{"compound": "Tl3Bi2MnTe6", "space_group": "C2/m", "method": "r2SCAN+rVV10", "theoretical band gap [eV]": 0.00}